Calculated properties

Calculations on a (100)-oriented t-ZrO2 surface (t_film = 8.9 Å) with TPSS yield a CBM depth below vacuum of 1.86 eV. As measured, ZrO2 (phase not stated) has an electron affinity of 2.07 eV.
With GGA-PBE, we obtain for a neutral Vac_In center in B1 In1 P1 Sb1 (R3m, rhombohedral) (28 atoms per supercell, pure elements as reference) a formation enthalpy of 2.03 eV.
Calculations on a (11-20)-oriented Al1 Ta1 surface (P-6m2, hexagonal) (t_film = 4.4 Å) with WC yield a work function Φ of 4.07 eV.
With GGA-PBE, we obtain for 2H-WSSe (P63mc, hexagonal) a harmonic average of the effective mass of holes over crystal directions of 0.691 m_0.
With r²SCAN, we obtain for In substituting for Sn (site 1 of 2) in BeCdSn2P4 (I-4) (1 in 8) an a-axis lattice constant of 5.605 Å, a c-axis length of 11.47 Å, an average nearest-neighbor distance at the 4-coordinate dopant site of 2.538 Å and a relative change in mean atomic volume of -0.145 %.
With SevenNet-l3i5 (machine-learned potential), we obtain for a Pt_Ag center in Ag1 Sb3 Ta2 (P-4m2, tetragonal) (1/4 substitution) a substitution energy of -1.30 eV.
Calculations on the (001) surface of Ba2MnO3 (C2/c) (19.0 Å film) with HSE03 (remark: not the ground state) yield a maximum atom-resolved spin moment of 3.922 Bohr magnetons.
Calculations on a (110)-oriented Ag2 Sr1 surface (Imma, orthorhombic) (t_film = 4.0 Å) with r²SCAN yield a density of states within about 0.2 eV of the Fermi energy of 0.342 states/eV per atom.
Calculations on rutile TiO2 with RPBE (remark: doubtful: it includes the strain energy of another functional's geometry) yield a heat of formation of -2.81 eV per atom. In the lab, TiO2 (P42/mnm) shows a formation enthalpy of -945 kJ/mol (rutile, 298 K).
With GGA-PBEsol, we obtain for a (110)-oriented Ag1 In2 Sn1 surface (P4/mmm, tetragonal) (t_film = 9.4 Å) a work function Φ of 4.16 eV.
With GGA-PBE, we obtain for an isolated sheet of Hf2 O6 Sn1 an average electron effective mass of 0.67 m_0.
Calculations on InGa (Pm-3m) with GGA-PBEsol yield a heat of formation of 0.05 eV per atom.
Calculations on Nb1 Se8 Ta2 V1 (P-1, triclinic) with PET-OMat-S (machine-learned potential) (remark: not the ground state) yield a speed of sound (shear waves, polycrystal) of 2.611 km/s and an elastic-constant Debye temperature TD of 304.0 K.
Calculations on a (001)-oriented Ag2 Ni3 Sn2 surface (C2/m, monoclinic) (t_film = 14.9 Å) with GGA-PBEsol yield a density of states within about 0.2 eV of the Fermi energy of 0.652 states/eV per atom.
Calculations on an isolated sheet of S2 Se2 Si1 Sn1 with HSE yield a calculated band gap Eg of 0.86 eV.
Calculations on a neutral C_i center in Al9 Nb2 Ti1 (C2/m, monoclinic) (36 atoms per supercell, pure elements as reference) with MACE-MPA-0 (machine-learned potential) yield a formation enthalpy of 0.56 eV.